Within r2SCAN fit to orders, V₂SiO₄ (No. 227) (transition: Néel) is found to have a mean-field Néel temperature T_N from energy mapping of 855 K and a Curie-Weiss temperature from energy mapping of -2595 K.